Simulation summary

BaCoO3 in Cmcm, (100) surface, 11.4 Å film
functional: DFT (r2SCAN)
total magnetic moment per atom: 0.6 Bohr magnetons per atom

Ni6Co3Cu2Al in Immm, orthorhombic
functional: BLYP
total magnetic moment per atom: 0.6 Bohr magnetons per atom

Ce2Ni2Sn in Immm
functional: DFT-LDA
total magnetic moment per atom: 0.0 Bohr magnetons per atom

PdNi3 in R-3m, rhombohedral, (11-20) slab, t_film = 5.1 Å
functional: DFT (PBEsol)
total magnetic moment per atom: 0.6 Bohr magnetons per atom